{"compound": "Au2GaGe2", "space_group": "Cmc2_1, orthorhombic", "method": "SevenNet-l3i5 (machine-learned potential)", "lowest optical phonon at the zone centre (negative if imaginary) [cm⁻¹]": 24.16}
{"compound": "Sc6Cu2ZnAg3", "space_group": "I4mm, tetragonal", "method": "SevenNet-l3i5 (machine-learned potential)", "elastic constant C44 [GPa]": 28.52, "Poisson's ratio (Hill average)": 0.360, "longitudinal speed of sound in a polycrystal [km/s]": 4.364, "transverse speed of sound in a polycrystal [km/s]": 2.038, "elastic Debye temperature [K]": 255.4}
{"compound": "TiNi2Al", "space_group": "Fm-3m, cubic", "method": "GAM", "density of states within about 0.2 eV of the Fermi level [states/eV per atom]": 0.882, "mean Fermi velocity [10⁵ m/s]": 2.770}
{"compound": "LaYRh2In4", "space_group": "C2/m", "system": "at 1.5 GPa", "method": "optPBE-vdW", "volume [Å³/atom]": 22.6}
{"compound": "Pt3GeS4", "space_group": "Pmm2, orthorhombic", "method": "SevenNet-l3i5 (machine-learned potential)", "remark": "doubtful: it relaxed to a cell whose proportions differ from the given one's by over 8%", "volume [Å³/atom]": 19.4}
{"compound": "PtAgCuAl", "space_group": "Pmmm, orthorhombic", "system": "+1.6% (001) biaxial strain, out-of-plane dimension fixed", "method": "SCAN", "density of states within about 0.2 eV of the Fermi level [states/eV per atom]": 0.343, "mean Fermi velocity [10⁵ m/s]": 7.714}
{"compound": "CaGa2GeO6", "space_group": "R-3, rhombohedral", "method": "AK13", "remark": "doubtful", "hole mass (harmonic mean over directions) [m_e]": 1.933}
{"compound": "Hf3SSeTe4", "space_group": "P3m1, trigonal", "system": "-0.8% isotropic strain within the (0001) plane", "method": "r2SCAN+D3(BJ)", "volume [Å³/atom]": 28.0}
{"compound": "Ag5SbO4Se", "space_group": "P4/nmm, tetragonal", "method": "MACE-MPA-0 (machine-learned potential)", "bulk modulus [GPa]": 44}
{"compound": "Cu2GaAlS4", "space_group": "P1", "method": "PBEsol", "remark": "doubtful: it relaxed to a cell whose proportions differ from the given one's by over 8%", "energy relative to the I-42m order [meV/atom]": 37.02}
{"compound": "MgAg2SnSe4", "space_group": "I-42m, tetragonal", "system": "+1.5% isotropic strain within the (110) plane", "method": "HSE06", "calculated smallest direct gap [eV]": 1.011, "energy relative to the unstrained cell [meV/atom]": 2.822, "mean in-plane stress, positive in tension [GPa]": 1.105}
{"compound": "TaFeN4", "space_group": "P2_12_12, orthorhombic", "method": "vdW-DF2", "calculated band gap [eV]": 0.00}
{"compound": "AuFeClBr3", "space_group": "P1, triclinic", "method": "HSE06", "calculated band gap [eV]": 1.95}
{"compound": "CuFeBr2I2", "space_group": "P1, triclinic", "system": "+2% isotropic strain within the (001) plane", "method": "HSE03", "calculated band gap [eV]": 1.81}
{"compound": "NbMoInC", "space_group": "P-3m1, trigonal", "method": "PBEsol", "bulk modulus [GPa]": 177}
{"compound": "Ti2Co7", "space_group": "Fmmm, orthorhombic", "method": "r2SCAN", "remark": "doubtful", "net moment [μB/atom]": 1.05}